tetragonal Ba₄Mo₅O₁₅ in P4/m; GGA-PBEsol; energy of formation -2.5 eV per atom
monoclinic SbS₃F₅ in C2; r²SCAN+D4; energy of formation -1.6 eV per atom
cubic ThBi in Fm3̄m; r²SCAN+rVV10; energy of formation -0.7 eV per atom
NbNiTl in F-43m; r²SCAN+rVV10; energy of formation 0.1 eV per atom
tetragonal NiPdH₂ in I4₁/amd; r²SCAN; energy of formation 0.0 eV per atom
orthorhombic K₂ZnTiSe₄ in C222; r²SCAN+rVV10; energy of formation -1.2 eV per atom
rhombohedral Y₂MgCBr₄ in R3̄m; r²SCAN+rVV10; energy of formation -1.6 eV per atom
monoclinic BiTaOF₆ in P2₁; r²SCAN; energy of formation -3.0 eV per atom
hexagonal Li₂RhCu in P6̄m2; r²SCAN; energy of formation -0.1 eV per atom
CuScO2 in P2/c; r²SCAN; energy of formation -2.5 eV per atom
hexagonal Er₃CuSiS₇ in P6₃; r²SCAN+rVV10; energy of formation -1.8 eV per atom
hexagonal AgBiCdF₆ in P6̄; r²SCAN+rVV10; energy of formation -2.3 eV per atom
NaSbF6 in Fm-3m; r²SCAN+rVV10; energy of formation -2.7 eV per atom [experimental value: formation enthalpy = -2060 kJ/mol (298 K)]
orthorhombic NbPdSi in Pnma; r²SCAN; energy of formation -0.7 eV per atom
tetragonal LiAu₃ in I4/mmm; r²SCAN; energy of formation -0.4 eV per atom
Hf₂InC MAX phase in P6₃/mmc; r²SCAN; energy of formation -0.8 eV per atom
trigonal Li₂Be₃Si in P312; r²SCAN; energy of formation 0.0 eV per atom
tetragonal CaPdH₂ in P4/mmm; r²SCAN+rVV10; energy of formation -0.6 eV per atom
tetragonal Ti₂W₄Tc in I4/mmm; GGA-PBEsol; energy of formation -0.2 eV per atom
Mg2PtAl in F-43m; GGA-PBEsol; energy of formation -0.5 eV per atom
rhombohedral KCu₄P₂ in R3̄m; r²SCAN; energy of formation -0.3 eV per atom
tetragonal Li₂SrNb₂O₇ in I4/mmm; HSE; energy of formation -2.8 eV per atom
AgCdTeI in Cc; r²SCAN+rVV10; energy of formation -0.3 eV per atom
Hf2Zr3Ir3H in P63/mcm; r²SCAN; energy of formation -0.8 eV per atom
ScAuSi in P-6m2; r²SCAN; energy of formation -0.8 eV per atom
BiI2Br in Pnma; r²SCAN+D3; energy of formation -0.6 eV per atom
tetragonal Th₂Al in I4/mcm; r²SCAN; energy of formation -0.3 eV per atom
hexagonal LaOs₃B₂ in P6/mmm; r²SCAN; energy of formation -0.3 eV per atom
cubic TlPo in Fm3̄m; r²SCAN+rVV10; energy of formation -0.1 eV per atom
triclinic LiSb₅S₈ in P1̄; r²SCAN+rVV10; energy of formation -0.5 eV per atom
rhombohedral La₂Ge₂NH in R3m; r²SCAN; energy of formation -1.0 eV per atom
cubic CsMnCrBr₆ in F4̄3m; r²SCAN+U+rVV10; energy of formation -1.2 eV per atom